Computed values

1. HfO2 in Pca21, N on O's site next to N on O's site, charge +4, at a 4-fold site of O, C1 symmetry: PBEsol at r2SCAN's lattice N–N bond length at the defect 1.135 Å